When neutral Au on the Al site (AuAl) (site 1 of 4) in CaAu4Al8Si in #99 (supercell of 28 atoms) is calculated with r²SCAN, the average nearest-neighbor outward relaxation at the defect site is 0.083 Å and the maximum host-atom displacement is 0.102 Å.

We ran HSEsol on the (100) surface of Pd5Sn in C2/m (8.3 Å film) and found that its density of electronic states g(E) within roughly 0.2 eV on either side of the Fermi level is 0.498 states/eV per atom.

We ran HSE06 on a Ga substitutional on Hg (GaHg) in Cd5HgSeTe5 in #156 (1 in every 4 substituted) (remark: doubtful: it includes the strain energy of another functional's geometry) and found that its energy of substitution is 0.5 eV.

When Ga6N5As in Cm is calculated with MVS, the density of electronic states g(E) within roughly 0.4 eV on either side of the Fermi level is 0.026 states/eV per atom.